DFT results

[r2SCAN] TiFe14Al (Cmmm): volume = 12 Å³/atom
[r2SCAN] Fe4Pt5Cu (P4/mmm): ε1 at 633 nm = 0.01, Im(ε) at 633 nm = 27
[r2SCAN] monoclinic NbVAu (#8): niobium 4d occupation number per atom = 4.4, centroid of the occupied Nb 4d PDOS (EF = 0) = -2.07 eV, vanadium 3d occupation number per atom = 3.9, centroid of the occupied V 3d PDOS (EF = 0) = -1.47 eV, gold 5d occupation number per atom = 9.5, centroid of the occupied Au 5d PDOS (EF = 0) = -5.49 eV
[r²SCAN+U] KPu2F6 (I4/mmm): transport spin polarisation = 100 %
[r2SCAN] rhombohedral YZrAs2 (#166): yttrium 4d occupation number per atom = 2.1, zirconium 4d occupation number per atom = 2.9, centroid of the occupied Zr 4d PDOS (EF = 0) = -3.22 eV, arsenic 4s occupation number per atom = 1.5, centroid of the occupied As 4s PDOS (EF = 0) = -11.50 eV, arsenic 4p occupation number per atom = 3.9
[r2SCAN] orthorhombic CaMg2Ti2O7 (#36): shortest Ti–O bond length = 1.91 Å, shortest Mg–O bond length = 1.98 Å, shortest Ca–O bond length = 2.29 Å
[r2SCAN] hexagonal Ca2Rh12Ge7 (#174): Ca-3d N(EF) per eV per Ca atom = 0.16, Rh-4d N(EF) per eV per Rh atom = 0.57, Ge-4s N(EF) per eV per Ge atom = 0.039, Ge-4p N(EF) per eV per Ge atom = 0.24
[r2SCAN] tetragonal Ni2CuB2 (#127): intraband plasma frequency = 4.86 eV, rms band velocity at the Fermi level = 4.97 ×10⁵ m/s, product of electrical resistivity ρ and carrier mean free path λ = 10.7 ×10⁻¹⁶ Ω m², minimum unscreened plasma frequency = 4.19 eV, maximum plasma energy ħω_p = 5.98 eV, resistivity–mean free path product along the best axis = 7.12 ×10⁻¹⁶ Ω m²
[r2SCAN] rhombohedral Zr2WCo3 (#166): Zr-4d N(EF) per eV per Zr atom = 0.67, W-5d N(EF) per eV per W atom = 0.43, Co-3d N(EF) per eV per Co atom = 0.69
[r²SCAN+rVV10] tetragonal InBi2 (#139): free-carrier plasma energy without interband screening = 6.85 eV, minimum Drude plasma frequency over polarization directions = 3.84 eV, lowest plasmon excitation energy = 13.80 eV, quasi-static Q_LSPR (−ε1/ε2) at 633 nm = 0.40, solar absorptance of an opaque sample = 28 %, VLT (10 nm film) = 12 %
[r2SCAN] tetragonal ZrTi2Ni2 (#127): formation energy from the elements = -0.3 eV/atom
[r2SCAN] triclinic Cu6OF11 (#1): onset of opposite-spin states below the top of the valence band = 0.09 eV, conduction band edge splitting ΔEc between spin channels = 0.71 eV